{"compound": "InGa3Te4", "space_group": "P3m1", "method": "r²SCAN+D3(BJ)", "reciprocal of the direction-averaged inverse hole effective mass [m0]": 0.218}
{"compound": "TiSnSi2O8", "space_group": "C2", "system": "on the lattice of SnSi2GeO8", "method": "DFT-LDA", "reciprocal of the direction-averaged inverse hole effective mass [m0]": 2.662}
{"compound": "K4Cl3Br", "space_group": "R-3m", "method": "WC", "reciprocal of the direction-averaged inverse hole effective mass [m0]": 2.127}
{"compound": "MgZn2O3", "space_group": "Cmc2_1", "system": "biaxially strained by +3% in the (001) plane", "method": "GGA-PBE", "remark": "doubtful", "reciprocal of the direction-averaged inverse hole effective mass [m0]": 0.776}
{"compound": "Li4CaB2O6", "space_group": "Pnnm", "system": "biaxially strained by +3% in the (100) plane", "method": "PBEsol+D3(BJ)", "remark": "doubtful", "reciprocal of the direction-averaged inverse hole effective mass [m0]": 3.760}
{"compound": "KAg2PS4", "space_group": "I-42m", "system": "+3% biaxial strain in the (100) plane, other dimensions held", "method": "GGA-PBEsol", "reciprocal of the direction-averaged inverse hole effective mass [m0]": 0.620, "elastic strain energy [meV/atom]": 10.14, "average in-plane stress (tensile positive) [GPa]": 2.282}
{"compound": "MgCd2ZnTe4", "space_group": "I-4", "method": "GGA-PBE", "reciprocal of the direction-averaged inverse hole effective mass [m0]": 0.223, "Hill-averaged shear modulus GH [GPa]": 14.80, "Young's modulus E in the Hill approximation [GPa]": 39.16, "single-crystal elastic constant C11 [GPa]": 49.09, "single-crystal elastic constant C12 [GPa]": 30.61}
{"compound": "SnCO4", "space_group": "C2", "method": "DFT-LDA", "remark": "doubtful", "reciprocal of the direction-averaged inverse hole effective mass [m0]": 8.941}
{"compound": "KCoO2", "space_group": "Cmme", "method": "GGA-PBEsol", "remark": "doubtful", "reciprocal of the direction-averaged inverse hole effective mass [m0]": 1.025}
{"compound": "Cu2ScAlO4", "space_group": "C2/m", "method": "PBE+U", "remark": "doubtful", "reciprocal of the direction-averaged inverse hole effective mass [m0]": 3.863}
{"compound": "In2VPO8", "space_group": "Amm2", "system": "+3.6% biaxial strain in the (001) plane, other dimensions held", "method": "rev-vdW-DF2", "remark": "doubtful", "reciprocal of the direction-averaged inverse hole effective mass [m0]": 2.621}
{"compound": "Sn3GeO8", "space_group": "Cmmm", "system": "-2% uniaxial strain along [001]", "method": "GGA-PBE", "reciprocal of the direction-averaged inverse hole effective mass [m0]": 1.521, "elastic strain energy [meV/atom]": 4.853, "uniaxial stress σ (positive in tension) [GPa]": -6.585}